1. CrTi2Zr2N5 (space group #71): DFT-PBEsol lattice parameter along the a axis 3.078 Å, b 4.367 Å, c lattice constant 15.35 Å, crystal density 6.441 g/cm³, mean NN distance 2.133 Å, minimum distance from Cr to its nearest neighbors 2.149 Å
2. MnTi2Na6F18 (space group #164): PBE+U lattice parameter along the a axis 9.644 Å, c lattice constant 4.715 Å